Computed values

We ran GGA-PBEsol on Ba4PI4Br (space group C2/m) (remark: without LO-TO splitting) and found that its top optical phonon is 193 cm⁻¹.

We ran HISS on RbSrTlCl6 (space group P312) and found that its computed smallest direct gap is 4.337 eV.

We ran GGA-PBEsol on AgScSnO4 (space group I-4) and found that its lowest optical phonon at the zone centre (negative if imaginary) is 51.00 cm⁻¹, its mean electronic relative permittivity is 3.828 and its long-wavelength refractive index (mean over directions) is 1.956.

When Ti2Ni2GeSi (space group P4mm) is calculated with r2SCAN meta-GGA, the energy of formation is -0.7 eV per atom.

When TaNbN2 (space group Fmmm) is calculated with r2SCAN+SOC, the density of states within about 0.4 eV of the Fermi level is 0.615 states/eV per atom.

When LaGaOSe2 (space group Pca21) is calculated with Hartree-Fock, the computed band gap is 8.5 eV.

When Ta2NiAl3 (space group P63/mmc) (at 20 GPa) is calculated with DFT-LDA, the density of states within about 0.4 eV of the Fermi level is 0.388 states/eV per atom.

We ran GAM on MgSc2GeO6 (space group P-3m1) (+1.6% biaxial strain in (0001), no Poisson relaxation) (remark: doubtful; without LO-TO splitting) and found that its top optical phonon is 714 cm⁻¹.

We ran GW (G0W0 from r2SCAN) on In2Al2P3Sb (space group R3m) and found that its computed band gap is 1.3 eV.

When corundum V2O3 (space group R-3c) (+1% biaxial strain in the (11-20) plane) is calculated with HSE06 hybrid DFT (remark: doubtful: it relaxed to a cell whose proportions differ from the given one's by over 8%), the net moment is 0.8 μB per atom.

We ran r2SCAN meta-GGA on In5NP3As (space group Imm2) and found that its lattice constant a is 4.094 Å, its lattice constant b is 4.095 Å, its lattice constant c is 28.45 Å, its density is 5.264 g/cm³ and its mean distance to the nearest neighbour is 2.467 Å.

When Ge4S7Te (space group Pm) is calculated with rVV10, the density of states within about 0.4 eV of the Fermi level is 0.249 states/eV per atom.